Computed values

Task: estimate the rev-vdW-DF2 result for HfH(cyclo[CCHCHCHCH])CpCl adsorbed on Hf/N-terminated HfN(100).
Answer: smallest bond length between Hf of the adsorbate and N of the surface 2.21 Å, shortest bond between an Hf atom of the adsorbate and an Hf atom of the surface 3.17 Å, smallest bond length between C of the adsorbate and Hf of the surface 2.35 Å, smallest bond length between Cl of the adsorbate and Hf of the surface 2.56 Å, smallest bond length between H of the adsorbate and Hf of the surface 1.99 Å and maximum Hf–C bond distance in the adsorbate 2.55 Å